We ran r2SCAN-L on orthorhombic potassium niobate (+1.5% shear, axes [001] and [100]) (remark: doubtful: the cells may differ in a second way, such as a distortion that only some of them made, so their differences needn't come from the stated change) and found that its electron effective mass is 0.58 m₀.
We ran HSE06 on Sn4S3Te (space group No. 38) (under biaxial strain of +1.6% in the (100) plane) and found that its theoretical Eg (direct) is 0.202 eV.
When Ba2Ti2O5 (space group No. 47) is calculated with PBEsol+DMFT, the maximum long-time d-shell magnetic moment in the paramagnetic phase is 0.472 Bohr magnetons, the maximum instantaneous local moment of a d shell is 1.343 Bohr magnetons and the quasiparticle mass enhancement factor m*/mb is 1.877.
When NaLiNb2Te4 (space group No. 164) (cell parameters taken from NaLiNb2Se4) is calculated with r2SCAN, the modulus of rigidity (Hill average) is 66.23 GPa, the E_Hill is 170.5 GPa, the elastic constant C11 is 205.1 GPa, the elastic constant C12 is 82.90 GPa and the elastic constant C13 is 108.7 GPa.
We ran r2SCAN on Rb2Li2SeTe (space group No. 99) (remark: doubtful: two programs disagree under PBEsol) and found that its harmonic mean of the directional hole effective masses is 0.902 m₀.
When Ir4Zn3Si (space group No. 139) is calculated with r2SCAN+SOC, the electronic density of states near the Fermi level (within about 0.2 eV) is 0.245 states/eV per atom.
We ran PET-MAD-S 1.6 (machine-learned potential) on Mg3Pb4S7 (space group No. 166) (at 3 gigapascals) and found that its mean atomic volume is 21.7 Å³/atom.
We ran MACE-MPA-0 (machine-learned potential) on Ta3Cr3C2N4 (space group P3m1) and found that its mean atomic volume is 9.8 Å³/atom.
When PbMg2Se2Te (space group No. 71) is calculated with mTASK, the theoretical energy gap is 2.00 eV.
When MgGa2HfO6 (space group No. 146) is calculated with HLE17, the electron effective mass is 0.43 m₀.
We ran r2SCAN+D3(BJ) on Sn4SSe6Te (space group P3m1) and found that its density is 5.766 g/cm^3, its mean nearest-neighbour (NN) spacing is 2.715 Å, its cell parameter a is 3.833 Å, its c-axis lattice parameter is 25.08 Å and its average of the 6 shortest interatomic distances from the Sn site is 2.726 Å.
When Sc2Cr2CSi2 (space group C2/m) (+3% uniaxial strain along [001], other dimensions held) is calculated with r2SCAN, the electronic density of states near the Fermi level (within about 0.2 eV) is 0.359 states/eV per atom, the strain energy is 9.115 meV atom⁻¹ and the stress along the uniaxial loading direction (positive for tension) is 6.710 GPa.